Computed values

With PBE, we obtain for a (100)-oriented WGeSi surface (space group I4mm) (6.5 Å thick layer) (remark: doubtful: it includes the strain energy of another functional's geometry) a surface energy of 2.3 J/m2.

Calculations on the (110) surface of CaAl2C2 (space group P2/m) (5.0 Å film) with PBE yield a surface energy of 0.4 J/m2.

With PBEsol, we obtain for a (010)-oriented GeCSi₆ surface (space group Cm) (9.3 Å thick layer) (remark: doubtful: it includes the strain energy of another functional's geometry) a surface energy of 1.3 J/m2.

Calculations on a (110)-oriented B2 PdCu surface (14.7 Å thick layer) with LDA (remark: doubtful: it includes the strain energy of another functional's geometry) yield a surface energy of 1.9 J/m2.

With r²SCAN, we obtain for a (010)-oriented orthorhombic Ca₂Ge surface (9.6 Å thick layer) a surface energy of 0.8 J/m2.

Calculations on a (010)-oriented Co₃NiCu surface (space group Imm2) (7.1 Å thick layer) with PBE yield a surface energy of 2.2 J/m2.

With PBEsol, we obtain for a (100)-oriented RhGe surface (space group Pnma) (11.3 Å thick layer) a surface energy of 2.3 J/m2.

Calculations on a (010)-oriented WMo₄C₅ surface (space group Amm2) (14.5 Å thick layer) with r²SCAN (remark: doubtful: it includes the strain energy of another functional's geometry) yield a surface energy of 3.6 J/m2.

Calculations on a (010)-oriented PtPdSi₂ surface (space group Pmc2₁) (18.3 Å thick layer) with vdW-DF (remark: doubtful: it includes the strain energy of another functional's geometry) yield a surface energy of 1.7 J/m2.

Calculations on a (010)-oriented InAl₃AsBi₃ surface (space group Cm) (11.1 Å thick layer) with r2SCAN+rVV10 (remark: doubtful: it includes the strain energy of another functional's geometry) yield a surface energy of 0.5 J/m2.

With LDA, we obtain for a (0001)-oriented Lu surface (space group P6₃/mmc) (8.0 Å thick layer) (remark: doubtful: it includes the strain energy of another functional's geometry) a surface energy of 1.3 J/m2.

Calculations on the (110) surface of CuInAl (space group F-43m) (10.8 Å film) with PET-OMAD-S (machine-learned potential) yield a surface energy of 1.0 J/m2.

Calculations on a (100)-oriented TaP₂ surface (space group C2/m) (3.9 Å thick layer) with PET-OMat-S+D3(BJ) (machine-learned potential) yield a surface energy of 2.6 J/m2.

Calculations on a (100)-oriented YRh₂Si₂ surface (space group I4/mmm) (8.0 Å thick layer) with LDA (remark: doubtful: it includes the strain energy of another functional's geometry) yield a surface energy of 2.4 J/m2.

With PBEsol, we obtain for a (0001)-oriented C40 MoSi₂ surface (11.0 Å thick layer) a surface energy of 2.3 J/m2.

Calculations on the (11-20) surface of LiNbS3 (space group R3c) (12.6 Å film) with PBEsol (remark: doubtful: it includes the strain energy of another functional's geometry) yield a surface energy of 0.4 J/m2.